RPBE//rev-vdW-DF2 run on reaction Al(CH3CH(CH2)CH3)3Cl* + Cu* → Al(CH3CH(CH2)CH3)2Cl* + Cu(CH3CH(CH2)CH3)* on Al/Cu-terminated θ-CuAl2(101) (remark: only an estimate, as no saddle converged) finished: activation barrier from the separately adsorbed reactants = 0.51 eV
rev-vdW-DF2 run on reaction Ru(C6H6)(chd)* + O* → Ru(chd)* + cyclo[CH(O)CHCHCHCHCH]* on Ru(0001) precovered with 7.5 O per nm², 1.59 nm² cell, chd: 1,3-cyclohexadiene (remark: this method missed its lab check on clean surfaces' barriers; the path may rise further; only an estimate, as no saddle converged) finished: activation barrier from the separately adsorbed reactants = 0.94 eV
rev-vdW-DF2 run on Langmuir–Hinshelwood step N2H4* + F* → NH2NH* + HF* on the (211) surface of Ir precovered with 12.8 F per nm², 1.09 nm² cell (remark: this method missed its lab check on clean surfaces' barriers; the layer rearranges into a higher form than its reference, and a lower one may exist) finished: activation barrier from the separately adsorbed reactants = 1.22 eV
r2SCAN+rVV10//rev-vdW-DF2 run on NH3* + Cl* ⟶ NH2* + HCl* on the mixed Sc-Si termination of ScSi(010) with axes c < a < b (remark: the same calculation in rev-vdW-DF2 missed its lab check; freeing the products takes more than this barrier; the path's real top is probably higher; only an estimate, as no saddle converged; a reactant or product has no intact minimum) finished: activation barrier from the separately adsorbed reactants = 1.91 eV
optB88-vdW//rev-vdW-DF2 run on MoCl4* + Si* → MoCl3* + SiCl* at the Si-terminated (110) facet of Mo3Si with 8.9 Si per nm² already preadsorbed, 1.35 nm² cell (remark: the same calculation in rev-vdW-DF2 missed its lab check on clean surfaces' barriers) finished: activation barrier from the separately adsorbed reactants = 0.54 eV, energy of the transition state less that on the clean surface, both relative to the gas = 1.35 eV
rev-vdW-DF2 run on the reaction Rh(EtCp)* + H* → Rh* + EtCpH* on Rh(100), EtCpH: 1-ethylcyclopentadiene (remark: this method missed its lab check; the path may rise further; only an estimate, as no saddle converged) finished: activation barrier from the separately adsorbed reactants = 1.93 eV
optB88-vdW//rev-vdW-DF2 run on the reaction MoO2Br2* + B* → MoO2Br* + BBr* on Mo(321) precovered with 16.2 B per nm², 1.11 nm² cell (remark: the same calculation in rev-vdW-DF2 missed its lab check on clean surfaces' barriers; it may split as it lands; the search may have missed a lower arrangement of the layer) finished: activation barrier from the separately adsorbed reactants = 1.04 eV
rev-vdW-DF2 run on reaction MoBr* + H* → Mo* + HBr* on Si-terminated hexagonal MoSi2(10-11) (remark: this method missed its lab check; the saddle is mainly another motion than the bond's breaking) finished: activation barrier from the separately adsorbed reactants = 2.44 eV
r2SCAN+rVV10//rev-vdW-DF2 run on step in which adsorbed Pt(C2H5)F5 and adsorbed H react to give adsorbed PtF5 and adsorbed C2H6 on Pt(111) (remark: the same calculation in rev-vdW-DF2 missed its lab check; only an estimate, as no saddle converged) finished: activation barrier from the separately adsorbed reactants = 1.96 eV
rev-vdW-DF2 run on surface step ZrCl4* + AlI2* → AlClI2* + ZrCl3* at the Al-terminated (110) facet of D0_23-type ZrAl3 (remark: this method missed its lab check; close to its periodic image, so may depend on the cell's size) finished: activation barrier from the separately adsorbed reactants = 1.13 eV
rev-vdW-DF2 run on reaction Nb(CH3)3Cl2* + H* -> Nb(CH3)2Cl2* + CH4* on silicon-terminated NbSi2(10-12) precovered with 9.8 H/nm², 1.53 nm² cell (remark: this method missed its lab check on clean surfaces' barriers; the layer rearranges into a higher form than its reference, and a lower one may exist) finished: activation barrier from the separately adsorbed reactants = 0.50 eV, energy of the transition state less that on the clean surface, both relative to the gas = 0.49 eV